Task: estimate the r2SCAN+rVV10 with HSE06 band edges result for a PrOCl(001) [P4/nmm]/Pb$_2$ZrTiO$_6$(110) [I4mm] [perovskite (100)] stack (remark: 4f levels left out).
Answer: valence band step from the substrate to the film -2.69 eV

Task: estimate the r2SCAN+rVV10 result for PdS$_2$(001) [Pbca]/MoSe$_2$(0001) [P6$_3$/mmc], coincidence cell 2.
Answer: work of separation W$_{sep}$ 0.352 J/m^2, shortest nearest-neighbor distance across the interface 3.31 Å and dipole potential step across the interface -0.0135 eV

Q: What does r2SCAN+rVV10 give for Li$_2$O(111) [Fm$\bar{3}$m]/LiNbO$_2$(0001) [P6$_3$/mmc]?
A: The work of separation W$_{sep}$ is 1.42 J/m^2, the shortest nearest-neighbor distance across the interface is 1.86 Å and the dipole potential step across the interface is 0.996 eV.

Q: What does DFT-r2SCAN give for Ho$_5$Ni$_2$Sb in I4/mcm, tetragonal?
A: The ΔH$_f$ is -0.60 eV atom⁻¹.

Q: What does r2SCAN+rVV10 with HSE06 band edges give for I4/mcm SrS2(100) on Fm-3m SrO(100)?
A: The valence band step from the substrate to the film is 1.53 eV and the conduction band step from the substrate to the film is -0.872 eV.

Q: What does r2SCAN+rVV10 give for RuAl(110) [Pm$\bar{3}$m]/WN(10$\bar{1}$0) [P$\bar{6}$m2], coincidence cell 3?
A: The work of separation W$_{sep}$ is 2.82 J/m^2, the shortest nearest-neighbor distance across the interface is 1.98 Å and the Φ(film) − Φ(substrate) is -0.256 eV.

Task: estimate the r2SCAN+rVV10 result for I4/mmm In(001) on F-43m DyNiSb(110) (remark: this method failed a lab check: work of separation).
Answer: work of separation W$_{sep}$ 1.46 J/m^2

Q: What does r2SCAN+rVV10 with HSE06 band edges give for Fm-3m BaO(100) on I-4 Cu2ZnSnS4(001), fit 2?
A: The valence band step from the substrate to the film is -0.941 eV and the conduction band step from the substrate to the film is 0.956 eV.

Task: estimate the an estimate of the branch point (r2SCAN) result for Sn$_5$O$_2$(PO$_4$)$_2$ in P$\bar{1}$, triclinic.
Answer: E$_{BP}$ − E$_{VBM}$ 1.16 eV

Task: estimate the r2SCAN+rVV10 result for GaN(0001)A [P6$_3$mc]/GaSe(0001) [P6$_3$/mmc].
Answer: work of separation W$_{sep}$ 0.417 J/m^2, shortest nearest-neighbor distance across the interface 1.83 Å and dipole potential step across the interface -0.255 eV

Task: estimate the r2SCAN+rVV10 with HSE06 band edges result for PtS2 on WS2 (remark: this method failed a lab check: barrier for holes).
Answer: valence band step from the top layer to the bottom layer 1.03 eV

Task: estimate the r2SCAN+rVV10 result for P-3m1 TiS2(0001) on Fm-3m CaSe(100).
Answer: work of separation W$_{sep}$ 0.392 J/m^2, shortest nearest-neighbor distance across the interface 3.14 Å and dipole potential step across the interface 1.09 eV

Q: What does DFT-r2SCAN give for Er$_{11}$Co$_4$Al$_9$ in Cmmm, orthorhombic?
A: The ΔH$_f$ is -0.42 eV atom⁻¹.

Q: What does r2SCAN+rVV10 give for P63/mmc MoTe2(0001) on F-43m BeSe(111)A?
A: The work of separation W$_{sep}$ is 0.402 J/m^2, the shortest nearest-neighbor distance across the interface is 2.85 Å and the dipole potential step across the interface is -0.658 eV.

Task: estimate the r2SCAN+rVV10 result for Fm-3m Pt(111) on Imma MgB7(011) (remark: this method failed a lab check: work of separation).
Answer: work of separation W$_{sep}$ 3.91 J/m^2

Q: What does DD-RSH-CAM with spin-orbit coupling give for ScSe$_2$ in C2/m, monoclinic?
A: The calculated band gap is 1.05 eV.

Q: What does r2SCAN+rVV10 give for Pa-3 SrN2O6(111) on Fd-3m Ge(111), fit 3?
A: The work of separation W$_{sep}$ is 0.534 J/m^2, the shortest nearest-neighbor distance across the interface is 2.15 Å and the dipole potential step across the interface is -0.126 eV.

Q: What does DFT-r2SCAN give for GaAs(100) with a La overlayer?
A: The γ$_{int}$ is -4.19 J/m^2.

Q: What does r2SCAN+rVV10 give for LaGaO$_3$(001) [Pnma]/AlP(110) [F$\bar{4}$3m]?
A: The work of separation W$_{sep}$ is 1.94 J/m^2, the shortest nearest-neighbor distance across the interface is 1.83 Å and the dipole potential step across the interface is -1.86 eV.

Task: estimate the r2SCAN+rVV10 result for P$_2$O$_5$(100) [Pnma]/Xe(110) [Fm$\bar{3}$m].
Answer: work of separation W$_{sep}$ 0.0699 J/m^2, shortest nearest-neighbor distance across the interface 3.42 Å and dipole potential step across the interface 0.0756 eV

Q: What does r2SCAN+rVV10 give for SrAg$_5$(10$\bar{1}$0) [P6/mmm]/Pr$_2$O$_2$S(0001) [P$\bar{3}$m1] (remark: this method failed a lab check: work of separation)?
A: The work of separation W$_{sep}$ is 0.804 J/m^2.

Task: estimate the r2SCAN+rVV10 result for Rh(111) on a brookite-type TiO$_2$(110) substrate.
Answer: equilibrium interface separation d$_{eq}$ 1.65 Å

Q: What does r2SCAN+rVV10 give for CuTe(001) [Pmmn]/Ca$_2$SnO$_4$(010) [Pbam] (remark: this method failed a lab check: work of separation)?
A: The work of separation W$_{sep}$ is 0.432 J/m^2.

Task: estimate the r2SCAN+rVV10 with HSE06 band edges result for 1L ZrSe$_3$/Td-WTe$_2$ (remark: this method failed a lab check: a barrier's change between two contacts, against spectra).
Answer: n-type Schottky barrier 0.371 eV and p-type Schottky barrier 0.853 eV